{"formula": "Hf6Rh5Ir", "sg": "Immm", "xc": "r2SCAN meta-GGA", "DOS(EF) [per eV per atom]": 0.73}
{"formula": "AgRhBa₂", "sg": "P2₁/m", "xc": "r2SCAN meta-GGA", "Ba 5p orbital occupancy per atom": 6.0, "occupied Ba 5p band center relative to the Fermi level [eV]": -13.75, "Rh 4d orbital occupancy per atom": 9.0, "occupied Rh 4d band center relative to the Fermi level [eV]": -1.23, "Ag 4d orbital occupancy per atom": 9.9, "occupied Ag 4d band center relative to the Fermi level [eV]": -4.82}
{"formula": "TiVNi6", "sg": "P-6m2", "xc": "r2SCAN meta-GGA", "absolute value of eQV_zz/h at the vanadium nucleus [MHz]": 3.95, "V NQR frequency ν_NQR (highest line) [MHz]": 0.847}
{"formula": "Cu₂RbI₃", "sg": "Cmcm", "xc": "r2SCAN+rVV10", "linear pressure coefficient of Eg [meV/GPa]": 140, "calculated derivative of the band gap with respect to ln V [eV]": -2.26, "calculated rate of change of the minimum vertical gap with the natural logarithm of volume [eV]": -2.26, "K [GPa]": 16.1}